compound, symmetry, system, functional, wire-grid polarizer extinction ratio at 365 nm [dB], optical transmission through the wire-grid polarizer (WGP) at 365 nm [%]
ScHfSn, P4/nmm, -, "Meep, on r2SCAN", 20.4, 65
GdCu2, Imma, -, "Meep, on r2SCAN", 23.1, 65
Mg3Ga, Pm-3m, -, "Meep, on r2SCAN", 26.2, 81
SrMg9Al3, C2/m, -, "Meep, on r2SCAN", 22.9, 78
Sc3Co4P4, Immm, -, "Meep, on r2SCAN", 28.7, 65
Pr3Bi2Te, C2/c, -, "Meep, on r2SCAN+rVV10", 27.5, 66
RbTlTe, Pnma, "gap: G0W0, wavelength: 365, period: 100, width: 30, height: 150", "Meep, on r2SCAN+U with the gap of G₀W₀@r2SCAN", 17.1, 73
Cs4BaV6O18, R3c, -, "Meep, on r2SCAN+U with the gap of HSE06", 0.0, 96
Sc3Mo4, I4/mmm, -, "Meep, on r2SCAN", 37.7, 65
V5S8, C2/m, -, "Meep, on r2SCAN+rVV10 with the gap of HSE06", 22.1, 69
Hf5MnZn4, P4/mmm, -, "Meep, on r2SCAN", 34.4, 65
Pm6ZnSe4, Cmcm, -, "Meep, on r2SCAN", 11.0, 62